Simulation summary

1. PbMn2Br6, Te at the Br position (next to 3 Mn) in a sheet, 1 of 18 replaced: DFT (r2SCAN) electron affinity (EA) 5.8 eV
2. D011 nickel trialuminide, Pd at the Ni position, 1 of 8 replaced: hybrid DFT (HSE06) substitutional energy -0.4 eV
3. NbPtAu [Cmcm]: MS1 N(E) within ~0.2 eV of EF 0.544 states/eV per atom
4. CoPt5Ni6 [Immm], (001)-oriented surface, slab thickness = 5.6 Å: DFT (PBEsol) N(E) within ~0.2 eV of EF 1.491 states/eV per atom, spin polarization P close to the Fermi level -52.17 %, highest spin moment of any atom 2.006 μ_B